formula; symmetry; method; remark; result
Fe4Mo; I4/m; EAM (force field); -; minimum optical phonon frequency ω_min at the Γ point (imaginary modes negative) 171.3 cm-1
InY2; P6_3/mmc; SevenNet-l3i5 (machine-learned potential); -; minimum optical phonon frequency ω_min at the Γ point (imaginary modes negative) 34.03 cm-1
Zn3Mg3S2Se4; Cm; DFT-PBEsol; -; ΔE_f -0.98 eV/atom
lead aluminate (PbAl2O4); P6_322; MS2; -; ΔE_f -2.57 eV/atom
Au2AgGa; R-3m; MACE-MPA-0 (machine-learned potential); -; cell volume per atom 18.0 Å3/atom
NiCoLaAs2; I-4m2; DFT-r2SCAN; doubtful: it relaxed to a cell whose proportions differ from the given one's by over 8%; ΔE_f -0.84 eV/atom
AlNiMoW; F-43m; DFT-r2SCAN; -; minimum optical phonon frequency ω_min at the Γ point (imaginary modes negative) 163.3 cm-1
Pd2Mn3; P4/mmm; PET-OMat-S (machine-learned potential); not the ground state; cell volume per atom 14.7 Å3/atom
half-Heusler CoZrSb; F-43m; DFT-PBEsol; -; cell volume per atom 18.2 Å3/atom
Zr2TiCu2In3; Amm2; PET-OMat-S (machine-learned potential); -; cell volume per atom 19.2 Å3/atom
Au2NaKS2; Amm2; MACE-MPA-0+D3(BJ) (machine-learned potential); -; ΔE_f -0.70 eV/atom
AlIn2Te2S2; Cm; HISS; -; calculated electronic band gap 0.00 eV